First-principles data

Task: estimate the LDA result for Pb11Bi [Pmm2] (under uniaxial strain of +1.6% in the [001] direction) (remark: doubtful).
Answer: density of states within about 0.4 eV of the Fermi level 0.472 states/eV per atom